{"formula": "Mg2O8Ti3", "sg": "P31c, No. 159", "xc": "r²SCANh", "calculated Eg [eV]": 4.28}
{"formula": "SrMgZnP2", "sg": "P3m1", "xc": "r²SCAN+rVV10", "V/N [Å3/atom]": 21.6}
{"formula": "Mn3Ni2Zn", "sg": "P-3m1, No. 164", "case": "(0001) face", "xc": "r²SCAN", "workfunction [eV]": 3.98}
{"formula": "CsPd2P2", "sg": "I4/mmm", "case": "(105) surface", "xc": "r²SCAN", "E_surf [J m⁻²]": 0.43}
{"formula": "IrPTe", "sg": "P213, No. 198", "case": "temperature: 300, mass of: Te, mass: 137.4", "xc": "Boltzmann equation in r²SCAN, with Te's mass set to 137.4", "r2SCAN Boltzmann-transport lattice thermal conductivity κ_lat at 300 K, averaged over x, y and z, with the mass of one element artificially changed [W/m·K]": 37.10, "largest principal value of the r2SCAN BTE lattice thermal conductivity tensor at 300 K with the mass of one element artificially altered [W/m·K]": 37.10, "lowest directional κL at 300 K (r2SCAN, phonon BTE, mass of one element altered) [W/m·K]": 37.10, "lattice thermal conductivity anisotropy κ_max/κ_min at 300 K with one element's mass changed (BTE, r2SCAN)": 1.00, "orientationally averaged lattice thermal conductivity κl at 300 K with monoisotopic elements and mass substitution on one species (Peierls–Boltzmann equation, r2SCAN) [W/m·K]": 40.77, "mean relative phonon linewidth at 300 K (BTE, r2SCAN, one element's mass changed) [%]": 0.19}
{"formula": "zinc-blende ZnS", "sg": "F-43m, No. 216", "case": "temperature: 300", "xc": "Boltzmann equation in the hybrid HSE06", "HSE06 lattice thermal conductivity κ_lat at 300 K, averaged over x, y and z [W/m·K]": 35.4, "lattice thermal conductivity along the least conductive direction at 300 K (BTE, HSE06) [W/m·K]": 35.37, "κph anisotropy ratio (max/min, 300 K, HSE06-BTE)": 1.00, "HSE06 mean relative line width of the phonon modes at 300 K from the Peierls-Boltzmann equation [%]": 1.93, "ratio of coherences' conductivity κC to total lattice thermal conductivity at 300 K (Boltzmann equation, HSE06) [%]": 1.00, "lab value": "thermal conductivity 27.2 W/(m K) (298 K, multispectral-grade CVD)"}
{"formula": "orpiment (arsenic trisulfide)", "sg": "P21/c, No. 14", "xc": "r²SCAN+rVV10", "formation enthalpy [eV atom⁻¹]": -0.17, "lab value": "formation enthalpy -85.8 kJ/mol, or -0.178 eV/atom (α, orpiment, 298.15 K)"}
{"formula": "Al6Ni5O14", "sg": "P-1, No. 2", "xc": "Boltzmann equation in the hybrid HSE06", "HSE06 mean relative line width of the phonon modes at 300 K from the Peierls-Boltzmann equation [%]": 1.20}